DFT results

ZrTiN2 (space group P-6m2); GGA-PBEsol; formation energy: -1.8 eV per atom
half-Heusler FeSbV(110) surface, 6.1 Å film; PET-OMat-S (machine-learned potential); surface energy: 1.7 J/m²
Mg2Ag4SiGeTe8 (space group C2); GGA-PBEsol; mean distance from Ge to its 4 nearest neighbours: 2.614 Å; mean distance from Si to its 4 nearest neighbours: 2.542 Å
rutile MgF2 (space group P42/mnm), (100) surface, 7.0 Å film; PBEsol+D3; ionization energy: 9.2 eV
CrMoN5Nb3 (space group No. 156), sulfur-on-nitrogen substitution (site 3 of 5), 20% S; GGA-PBEsol; density of states within about 0.4 eV of the Fermi level: 0.563 states/eV per atom
Ge2NiZr (space group No. 31); SevenNet-0 (machine-learned potential); formation energy: -0.5 eV per atom
As2In6P3Sb (space group No. 157); r²SCAN+rVV10; bulk modulus: 62 GPa
Nb2O16SbTaY4 (space group No. 5); r2SCAN meta-GGA (remark: doubtful: it includes the strain energy of another functional's geometry); formation energy: -3.3 eV per atom
PtSiZr (space group No. 62), neutral vacant platinum site, 24-atom cell; LDA (VWN); computed gap between filled and empty levels: 0.000 eV
AsGa, neutral vacant gallium site, 54-atom cell; GGA-PBEsol (remark: doubtful); net spin moment of the cell: 0.211 μB; largest spin moment on one atom: 0.013 μB
Cd2HgSSe2 (space group No. 156); PET-OMat-S (machine-learned potential); formation energy: -0.5 eV per atom
Cd3MgS2Te2(11-20) surface (space group No. 160), 8.7 Å film; GGA-PBEsol; mean distance to the nearest neighbour: 2.566 Å; distance between the film's outermost nuclei: 7.532 Å; shortest distance between two atoms: 2.378 Å
Al4S2SeTe (space group No. 156), neutral sulfur on the tellurium site, 72-atom cell; r²SCAN+rVV10; computed widest gap near the Fermi level: 1.080 eV; computed gap between filled and empty levels: 1.080 eV
WMoSe4, sheet; HSEsol (remark: doubtful: the step to a band edge, which was taken from another method's bands, may not hold here); ionization energy: 5.4 eV
CsGeBr2Cl (space group Cm), (010) surface, 16.0 Å film; HSE06@PBE; computed smallest direct gap: 3.045 eV
NaLiAl2Se4 (space group C2221), (010) surface, 9.6 Å film; HSE06@PBE; computed band gap: 2.0 eV
LuNbO4 (space group P2/c), neutral O vacancy (4-fold site), 24-atom cell, from the pure elements; r2SCAN meta-GGA; formation energy: 6.1 eV
cubic perovskite KBiO3 (space group Pm-3m); GGA-PBEsol; volume: 15 Å³ per atom
SbI3Cl2F6 (space group P-1); r²SCAN+rVV10 (remark: doubtful: it includes the strain energy of another functional's geometry); energy of mixing from SbI3Cl8 and SbI3F8 in the P-1 structure: 33.11 meV/atom
ZrSeTe (space group P3m1), neutral Se-on-Zr antisite, 27-atom cell, from the pure elements; revTPSS (remark: doubtful: it includes the strain energy of another functional's geometry); formation energy: 4.0 eV
InN2P2Y3 (space group No. 123); SCAN; density of states within about 0.4 eV of the Fermi level: 0.152 states/eV per atom
BaO6Pb2Sr (space group No. 44); GGA-PBE; volume: 16 Å³ per atom
GaIn3N4 (space group No. 156), neutral vacant nitrogen site (site 2 of 4), 32-atom cell; PBE+D3(BJ) (remark: doubtful); net spin moment of the cell: 0.190 μB; largest spin moment on one atom: 0.025 μB
CTi2 (space group No. 227); RPBE; density of states within about 0.4 eV of the Fermi level: 0.562 states/eV per atom